Computed values

[r2SCAN+rVV10 with HSE06 band edges] Cd1 Se2 Zn1 (#156), interstitial selenium: transition level above valence band (+1/0) = 0.18 eV, transition level below conduction band (+1/0) = 1.57 eV
[HSE06] Al1 As1 O4 (#152), silicon at the arsenic position (remark: further charges may be stable): transition level above valence band (0/-1) = 1.80 eV, transition level below conduction band (0/-1) = 4.48 eV
[HSE06] Ba1 O6 Pd1 Te1 (#149), fluorine at the oxygen position: transition level above valence band (+1/0) = 1.58 eV, transition level below conduction band (+1/0) = 1.74 eV, transition level above valence band (0/-1) = 2.83 eV, transition level below conduction band (0/-1) = 0.48 eV
[HSE06] Cu2CdSnSe2S2 (C2), interstitial H: transition level above valence band (+1/0) = 0.86 eV, transition level below conduction band (+1/0) = 0.00 eV
[r2SCAN with HSE06 band edges] B1 Ga7 N8 (#8), boron vacancy: transition level above valence band (-2/-3) = 2.11 eV, transition level below conduction band (-2/-3) = 1.28 eV
[DD-RSH-CAM] Bi2 O5 Sr2 (#11), lithium at the strontium position, 2e site (0.11, 0.25, 0.15) (remark: further charges may be stable): transition level above valence band (0/-1) = 1.70 eV, transition level below conduction band (0/-1) = 2.37 eV
[HSE06] As2 O8 Zn3 (#14), interstitial zinc (remark: further charges may be stable): transition level above valence band (+2/0) = 3.64 eV, transition level below conduction band (+2/0) = 0.74 eV
[HSE06] orthorhombic ZnSiN2 (#33), silicon vacancy (remark: further charges may be stable): transition level above valence band (+4/+3) = 0.65 eV, transition level below conduction band (+4/+3) = 4.18 eV, transition level above valence band (+3/+2) = 1.12 eV, transition level below conduction band (+3/+2) = 3.71 eV, transition level above valence band (+2/+1) = 1.70 eV, transition level below conduction band (+2/+1) = 3.13 eV
[DD-RSH-CAM] Cu1 Pd1 S3 Sb1 (#19), nitrogen at the sulfur position, at (0.22, 0.13, 0.91), Wyckoff 4a: transition level above valence band (0/-1) = 0.03 eV, transition level below conduction band (0/-1) = 1.40 eV
[r2SCAN with HSE06 band edges] monazite-type BiAsO4, molybdenum at the arsenic position: transition level above valence band (+1/-1) = 3.21 eV, transition level below conduction band (+1/-1) = 1.60 eV, transition level above valence band (-1/-2) = 3.84 eV, transition level below conduction band (-1/-2) = 0.98 eV, transition level above valence band (-2/-3) = 3.92 eV, transition level below conduction band (-2/-3) = 0.90 eV
[r2SCAN with HSE06 band edges] Na2Mg2NiH6 (Pnma), Mg vacancy (remark: further charges may be stable): transition level above valence band (-1/-2) = 1.37 eV, transition level below conduction band (-1/-2) = 1.24 eV
[PBE0] bixbyite In2O3, fluorine at an interstitial site complexed with gallium at the indium position (remark: Ga_In–F_i can rearrange into a lower defect): transition level above valence band (0/-1) = 1.58 eV